First-principles data

Crystal	Space group	Method	Real part ε_1 of the complex permittivity for 633 nm light	Im(ε) at 633 nm
Cr5Rh	P4/mmm	DFT-r2SCAN	8.5	27
MgRu2Ta	P4/mmm	DFT-r2SCAN	17	19
FeRu3Y2	R-3m	DFT-r2SCAN	-9.9	29
CuMg2Zn	P4/mmm	DFT-r2SCAN	-33	15
Ca2AgNiN2	Pmmm	DFT-r2SCAN	6.0	4.5
Co2FeMn	P4/mmm	DFT-r2SCAN	5.1	24
AlB8Nb2Ta	P6/mmm	DFT-r2SCAN	-6.2	22
CuHfSc2	P4/mmm	DFT-r2SCAN	-5.1	13
N8Sc3Ta3Ti	R-3m	DFT-r2SCAN	-3.4	4.9
Ni12Sc2Si7	P-3	DFT-r2SCAN	0.19	19
AuLa3Pt8	R3m	DFT-r2SCAN	2.5	20
AgInS2	Pmn21	r2SCAN+rVV10	7.3	3.3
Ba2Au4BiSb3	P-4m2	r2SCAN+rVV10	4.1	18
Pd3PtSe4	P42/m	DFT-r2SCAN	4.4	18
N2Sc3Tl	P63/mmc	DFT-r2SCAN	-0.25	15
Ca4Ag2Ga	R-3m	DFT-r2SCAN	-11	7.1